Calculated properties

| formula | space group | system | functional | remark | result |
|---|---|---|---|---|---|
| Ga2Fe3 | - | (10-11)-oriented slab, ~8 Å thick | r2SCAN | - | density of states within about 0.2 eV of the Fermi level 0.566 states/eV per atom; spin polarisation near the Fermi level -33.37 %; largest spin moment on one atom 2.838 μB |
| InNi2Np2 | P4/mbm | (100) facet, 3.5-Å-thick slab | LDA+SOC | not the ground state | density of states within about 0.2 eV of the Fermi level 2.980 states/eV per atom; largest spin moment on one atom 3.452 μB; largest orbital moment on one atom, in size 4.081 μB |
| Y6In2C | Fm-3m | (111) surface, 22.4 Å film | HISS | - | density of states within about 0.2 eV of the Fermi level 0.628 states/eV per atom |
| ZrY2P3 | I4/mmm | (100) facet, 5.8-Å-thick slab | r2SCAN+SOC | - | density of states within about 0.2 eV of the Fermi level 0.432 states/eV per atom |
| Mn2Ge | P-62m | (10-10) surface, 5.6 Å film | PBEsol | - | density of states within about 0.2 eV of the Fermi level 0.837 states/eV per atom; spin polarisation near the Fermi level -13.69 %; largest spin moment on one atom 3.198 μB |
| ReMoS4 | Pc | isolated sheet, 1-layer | rev-vdW-DF2 | - | density of states within about 0.2 eV of the Fermi level 0.535 states/eV per atom |
| ZrNiAl-type SnPdLa | - | - | HISS | - | density of states within about 0.2 eV of the Fermi level 0.224 states/eV per atom |
| In2Au2Ni3 | R-3m | (0001) facet, 13.3-Å-thick slab | rMS-RPBEl | - | density of states within about 0.2 eV of the Fermi level 0.539 states/eV per atom |
| HfAuAl | P-62m | (10-10) surface, 11.7 Å film | r2SCAN | - | density of states within about 0.2 eV of the Fermi level 0.573 states/eV per atom |
| Bi5Au3Sb | P31m | (10-10) facet, 5.9-Å-thick slab | PBEsol | - | density of states within about 0.2 eV of the Fermi level 0.502 states/eV per atom |
| Al3ZnY4 | P4/mmm | (110) facet, 12.4-Å-thick slab | TM | - | density of states within about 0.2 eV of the Fermi level 0.627 states/eV per atom |
| Zn2Mg3Sr4 | C2/m | (110) facet, 12.8-Å-thick slab | PBEsol | - | density of states within about 0.2 eV of the Fermi level 0.938 states/eV per atom |
| YLaBC2 | I4mm | (100) facet, 9.4-Å-thick slab | WC | - | density of states within about 0.2 eV of the Fermi level 0.557 states/eV per atom |
| VCo2Ga3 | P4/mmm | (110) surface, 3.9 Å film | HSE06 | - | density of states within about 0.2 eV of the Fermi level 0.369 states/eV per atom |
| NiPdCo4 | P-6m2 | (11-20) facet, 5.1-Å-thick slab | HSE06 | - | density of states within about 0.2 eV of the Fermi level 0.237 states/eV per atom; largest spin moment on one atom 2.232 μB |
| SnPtMg2 | P4/mmm | (110) facet, 8.9-Å-thick slab | r2SCAN | doubtful | density of states within about 0.2 eV of the Fermi level 0.390 states/eV per atom |
| Ga3CuBa | I4mm | - | r2SCAN | - | density of states within about 0.2 eV of the Fermi level 0.389 states/eV per atom |
| Al3ZnCa3Ge2 | P-62m | (10-10) facet, 6.0-Å-thick slab | HISS | - | density of states within about 0.2 eV of the Fermi level 0.612 states/eV per atom |
| ZnPtSr2 | Amm2 | (010) facet, 6.7-Å-thick slab | r2SCAN | doubtful | density of states within about 0.2 eV of the Fermi level 0.488 states/eV per atom |
| Pd5Sc4Ca | P4/mmm | (110) facet, 4.7-Å-thick slab | r2SCAN | - | density of states within about 0.2 eV of the Fermi level 0.658 states/eV per atom |
| AgIrZrSc | F-43m | - | vdW-DF-cx | - | density of states within about 0.2 eV of the Fermi level 0.816 states/eV per atom; mean Fermi velocity 3.373 10⁵ m/s |
| CaNi2P4 | Fddd | (100) surface, 6.4 Å film | PBEsol | - | density of states within about 0.2 eV of the Fermi level 0.505 states/eV per atom |
| TiSe2 | R-3m | isolated sheet, 3L | optB88-vdW | - | density of states within about 0.2 eV of the Fermi level 0.290 states/eV per atom |
| AlCoRhRu | P3m1 | (11-20) facet, 5.4-Å-thick slab | r2SCAN+rVV10 | - | density of states within about 0.2 eV of the Fermi level 0.676 states/eV per atom; spin polarisation near the Fermi level -17.97 %; largest spin moment on one atom 2.232 μB |
| Cu8Sb | I4/mmm | (110) facet, 11.0-Å-thick slab | WC | - | density of states within about 0.2 eV of the Fermi level 0.314 states/eV per atom |
| D019 PtCo3 | P6_3/mmc | - | r2SCAN+rVV10 | - | density of states within about 0.2 eV of the Fermi level 0.551 states/eV per atom; spin polarisation near the Fermi level -52.27 %; largest spin moment on one atom 2.012 μB |
| Fe6Co | - | (11-20) film, about 10 Å thick ({321} on the underlying cubic axes), with Mn for the outermost Fe | r2SCAN | - | density of states within about 0.2 eV of the Fermi level 0.557 states/eV per atom; spin polarisation near the Fermi level -50.38 %; largest spin moment on one atom 3.822 μB |
| AlTaB | Cmcm | (001) facet, 4.6-Å-thick slab | HSE06 | doubtful | density of states within about 0.2 eV of the Fermi level 0.278 states/eV per atom |
| Hf3RhAu2Al3 | P-62m | (10-10) surface, 5.8 Å film | MS-B86bl | - | density of states within about 0.2 eV of the Fermi level 0.788 states/eV per atom |
| CuPdSr2As2 | P-6m2 | - | r2SCAN+rVV10 | - | density of states within about 0.2 eV of the Fermi level 0.229 states/eV per atom |
| Pd4SrSi4 | I4/m | - | r2SCAN+rVV10 | - | density of states within about 0.2 eV of the Fermi level 0.201 states/eV per atom |
| IrCo | P-6m2 | (11-20) surface, 7.9 Å film | PBEsol | - | density of states within about 0.2 eV of the Fermi level 1.647 states/eV per atom; spin polarisation near the Fermi level -21.27 %; largest spin moment on one atom 1.777 μB |